Calculations on intermetallic YIrAl (P-62m, #189) with SevenNet-l3i5 (machine-learned potential) yield a V/N of 19.4 A^3/atom.
With PET-OMAD-S (machine-learned potential), we obtain for intermetallic Ca3YPt4 (I4/mmm, #139) a V/N of 20.2 A^3/atom.